Simulation summary

- MoPtSe3Te in Cm: SCAN+rVV10 DOS near EF (about ±0.2 eV) 0.699 states/eV per atom
- CdSnTe2 in P4/mmm, on the lattice of PbSnTe2: r²SCAN DOS near EF (about ±0.2 eV) 0.222 states/eV per atom, average vF 5.763 10⁵ m/s
- BaAu2AlGa in Pmm2, +1.2% shear strain between [010] and [001]: r²SCAN ⟨dNN⟩ 2.811 angstrom, minimum distance from Au to its nearest neighbors 2.618 angstrom, first-shell Au bond distance (max.) 2.711 angstrom
- As6Ca4Cu8GaGe in I-42m: HSE03 calculated band gap 0.0 eV